First-principles data

PBEsol run on zinc-blende GeSi, point defect Ca_{Si}, chemically ordered cell, net defect charge -2, Ca relaxes away from the substitutional site (remark: from a small supercell, whose images affect the defect strongly) finished: distance r(Ca–Ge) to the 3 nearest Ge atoms adjacent to Ca or to its site before relaxation = 2.81 Å, d(Ca–Ge) for the 4th closest Ge atom among the neighbours of Ca and of its initial site = 2.84 Å, distance r(Ca–Si) to the 3 nearest Si atoms adjacent to Ca or to its site before relaxation = 3.19 Å
r²SCAN run on Ga DB backed by three N atoms near the interface of SiO2 with the polar faces of Al0.25Ga0.75N, 0.6 Å into the Al0.25Ga0.75N from interface 1, the metal face, (0001), of Al0.25Ga0.75N against SiO2, total charge +1, reaction: Ga-H + H on an anion → bare Ga + H2 (remark: one path at one site in one model; the reactants have a lower arrangement; not checked against measurements) finished: barrier for the forward reaction = 0.29 eV, energy difference between final and initial states, E_f − E_i = 0.22 eV
r2SCAN+rVV10 run on fluorinated m-ZrO2(001), 7.5 bridging F nm⁻², after an uptake of 3.7 HF nm⁻², removal of one surface atom as H2O(g), A = 1.07 nm² per surface cell (remark: not checked against measurements; an upper bound) finished: energy cost of removal at the easiest site found, with any ligands abstracted from the surface = 2.20 eV
binary-encounter-Bethe (BEB) theory on Hartree-Fock orbitals with an ωB97M-V threshold run on gaseous Mo(NH2), name: amidomolybdenum (remark: not checked against measurements; Hartree-Fock's electronic state may differ from DFT's; a structure keeps a stray imaginary mode) finished: σ_ion (total, electron impact, 8 eV) = 0.288 Å², σ_ion (total, electron impact, 10 eV) = 0.925 Å², σ_ion (total, electron impact, 12 eV) = 1.84 Å², σ_ion (total, electron impact, 15 eV) = 3.20 Å², σ_ion (total, electron impact, 20 eV) = 5.11 Å², σ_ion (total, electron impact, 30 eV) = 7.28 Å²
r2SCAN+rVV10 run on SiH3(NiPr2) adsorbed on Ge(100)-(2×1), with one Cl on each dimer atom, coverage 0.78 per nm², intact (remark: at best metastable, as a reacted form is lower in r2SCAN+rVV10) finished: E_def,surf = 0.00 eV, deformation energy of the adsorbate = 0.01 eV, interaction energy of the deformed adsorbate and surface = -0.43 eV, E_c^nl contribution to E_ads = -0.32 eV
a collision-limit estimate on r2SCAN-D4//PBE0-D3(BJ) run on the gas-phase reaction Al(acnac)3 → Al(acnac)2 + acnac, acnac: 4-methylamino-3-penten-2-onato (remark: not checked against measurements; the program warned about an electronic state) finished: log10 of an upper bound on the high-pressure rate constant in s⁻¹ at 200 °C = -17.4, log10 of an upper bound on the high-pressure rate constant in s⁻¹ at 300 °C = -10.4, log10 of an upper bound on the high-pressure rate constant in s⁻¹ at 400 °C = -5.6
harmonic transition-state theory on r2SCAN+rVV10//rev-vdW-DF2 run on reaction Ti(CH3CH(CH3)O)2* → Ti(CH3CH(CH3)O)* + CH3CH(CH3)O* on Si-terminated C49-TiSi2(021) (axes a < c < b) (remark: the same calculation in rev-vdW-DF2 missed its lab check on barriers; the surface itself rearranges) finished: log10 of the forward rate constant in s⁻¹ at 200 °C = 9.1, log10 of the forward rate constant in s⁻¹ at 300 °C = 9.9, log10 of the forward rate constant in s⁻¹ at 400 °C = 10.4
ωB97M-V//PBE0-D3(BJ) run on gas-phase reaction WOCl4(C2H4) → WOCl4 + C2H4 (remark: this method missed its lab check; a ligand is only loosely held) finished: bond dissociation enthalpy, ΔH_298 = 25.9 kJ/mol, ΔG (298 K, 1 bar) = -15 kJ/mol, ΔG (500 K, 1 bar) = -44 kJ/mol, ΔG (700 K, 1 bar) = -72 kJ/mol